Simulation summary

r²SCAN predicts that AgY3As2Te2 (space group P-4m2) has a cell volume per atom of 32 Å^3/atom.